DFT results

Ge migration along the Σ5 (210)[001] symmetric tilt grain boundary in fcc Al by r2SCAN meta-GGA (remark: this method missed its lab check) => migration barrier of the pair of substitutional Ge and a vacancy on Al sites (along [001]) 0.49 eV, migration barrier of the pair of substitutional Ge and a vacancy on Al sites (along [1-20]) 0.59 eV, migration barrier of the Ge interstitial or interstitialcy (along [001]) 0.44 eV, migration barrier of the Ge interstitial or interstitialcy (along [1-20]) 0.76 eV